DFT results

Q: What does r²SCAN give for scandium manganese cobalt silicide (ScMnCoSi2) [I-4m2]?
A: The volume-specific absorption cross-section σ_abs/V of a small sphere in H₂O (400–700 nm) is 15 μm²/μm³ and the volume-specific absorption cross-section σ_abs/V of a small sphere in H₂O (700–1350 nm) is 5.6 μm²/μm³.